Computed values

compound & space group & case & method & remark & result \\
\hline
V2FeGa & Ama2 & - & DFT (LDA) & doubtful: it includes the strain energy of another functional's geometry & formation energy -0.28 eV per atom \\
NbMo$_2$S$_5$Se & Cm & two-dimensional (2D) nanosheet, 1 ML & rev-vdW-DF2 & - & density of states within about 0.2 eV of the Fermi level 0.387 states/eV per atom \\
(100)-oriented CaMgIn surface & Pnma & 7.7-Å-thick slab & DFT-r2SCAN & - & surface energy 0.81 J/m² \\
V$_2$ZnN & R$\bar{3}$m & - & DFT-r2SCAN & - & density of states within about 0.2 eV of the Fermi level 0.585 states/eV per atom; mean Fermi velocity 3.260 10⁵ m/s \\